[RPBE] Te segregated at the Σ9 (221)[1-10] symmetric tilt grain boundary in fcc Ag, 0.76 nm² per solute atom (remark: the same calculation in r2SCAN missed its lab check): minimum segregation energy over all sites, relative to a substitutional site in bulk Ag (negative if bound) = -0.27 eV